{"formula": "hexagonal MoN", "sg": "#194", "case": "ε_biax = +1.2% in the (10-10) plane", "xc": "optB88-vdW", "density of electronic states g(E) within roughly 0.2 eV on either side of the Fermi level [states/eV per atom]": 0.394}
{"formula": "monoclinic CaKO₄RbSn", "sg": "#10", "xc": "DFT (PBEsol)", "lowest ω_opt(Γ) (< 0 if imaginary) [cm⁻¹]": 73.25, "direction-averaged optical dielectric constant": 3.743, "static refractive index n(0) averaged over directions": 1.935}
{"formula": "TiMo2", "sg": "Cmcm", "xc": "DFT (LDA)", "density of electronic states g(E) within roughly 0.2 eV on either side of the Fermi level [states/eV per atom]": 0.847}
{"formula": "cubic CaCoH₆Na", "sg": "#216", "xc": "M11-L", "effective mass of electrons [m_0]": 0.84}
{"formula": "monoclinic GaIn₂Pb₃Sr₂Zn₂", "sg": "#5", "xc": "hybrid DFT (HSE06)", "cell volume per atom [Å^3/atom]": 27.9}
{"formula": "cubic Ca₃F₈Pb", "sg": "#221", "xc": "rMS-RPBEl", "cell volume per atom [Å^3/atom]": 15.4}
{"formula": "orthorhombic AlKS₂", "sg": "#40", "xc": "SG4", "cell volume per atom [Å^3/atom]": 29.6}
{"formula": "Bi12SnO20", "sg": "I23", "xc": "DFT (LDA)", "remark": "doubtful: it includes the strain energy of another functional's geometry", "E_form [eV per atom]": -1.28}
{"formula": "rhombohedral Br₂CsK", "sg": "#166", "case": "under 1 GPa pressure", "xc": "PET-MAD-S 1.6 (machine-learned potential)", "remark": "without LO-TO splitting", "highest-frequency Γ mode without LO–TO splitting [cm⁻¹]": 134}
{"formula": "cubic Co₂GeMn", "sg": "#225", "case": "+1.6% [111] uniaxial strain", "xc": "DFT (r2SCAN)", "remark": "without LO-TO splitting", "highest-frequency Γ mode without LO–TO splitting [cm⁻¹]": 284}
{"formula": "cubic GaIrRuV", "sg": "#216", "case": "under 4.5 GPa pressure", "xc": "DFT (LDA)", "cell volume per atom [Å^3/atom]": 12.9}
{"formula": "CsAgAlF6", "sg": "C2", "case": "on the lattice of RbAgAlF6", "xc": "DFT (r2SCAN)", "density of electronic states g(E) within roughly 0.2 eV on either side of the Fermi level [states/eV per atom]": 0.612}